{"compound": "Si(NH2)3–N(CH3)SiH3 + H2O (aqueous Si–N cleavage, SiCN cluster model)", "system": "in neat water with 3 additional explicit waters, associative route", "method": "LC-ωPBE-D3(BJ)/SMD//B3LYP-D4", "remark": "this method missed its lab check; ωB97M-V's Si-N barriers are far below those from measured etch rates", "Gibbs energy barrier at 25 °C (largest rise from the reactants or any minimum reached first) [kJ/mol]": 82.6, "log10 of the Eyring rate per bond in s⁻¹ (25 °C, in pure water)": -1.7}